Computed values

Task: estimate the r²SCAN result for Ni2Ru2Ge3Si (Pm).
Answer: formation enthalpy -0.33 eV/atom

Task: estimate the rVV10+U result for hexagonal triuranium octoxide (remark: doubtful).
Answer: energy per atom referenced to the Cmmm structure -2.76 meV per atom

Task: estimate the r²SCAN result for rock-salt niobium carbide (Fm-3m).
Answer: electronic density of states near the Fermi level (within about 0.2 eV) 0.352 states/eV per atom and Fermi velocity averaged over the Fermi surface 8.438 10⁵ m/s

Q: What does SCAN give for VNbO4 (P21/m) (remark: doubtful: it includes the strain energy of another functional's geometry)?
A: The formation enthalpy is -2.63 eV/atom.

Q: What does HSE12 give for SbOBr (P4/nmm)?
A: The theoretical lowest direct bandgap is 3.401 eV and the harmonic mean of the directional hole effective masses is 0.721 m₀.

Task: estimate the r²SCAN result for Sn4CdZn3As6Sb2 (P1).
Answer: formation enthalpy -0.19 eV/atom

Task: estimate the PBEsol result for AgCoSb6 (R-3).
Answer: density 7.821 g/cm³, average nearest-neighbor distance ⟨dNN⟩ 2.540 Å, a 6.398 Å, c lattice constant 16.13 Å and average distance from the Sb site to its first coordination shell 2.502 Å

Task: estimate the rev-vdW-DF2 result for In2ZrI6 (R-3).
Answer: V/N 40.1 Å^3/atom

Task: estimate the GAM result for PdIr5 (P4/mmm).
Answer: V/N 14.6 Å^3/atom

Q: What does r²SCAN give for CoMnV6 (Cmmm) (under biaxial strain of +0.75% in the (010) plane)?
A: The first-shell Co bond distance (max.) is 2.543 Å and the perpendicular strain ε⊥ along the (010) normal is -0.474 %.

Q: What does PBEsol give for SnCu4Mn (R3m)?
A: The formation enthalpy is 0.05 eV/atom.

Task: estimate the TPSS result for Ag3SO4F (P-43m).
Answer: theoretical lowest direct bandgap 1.996 eV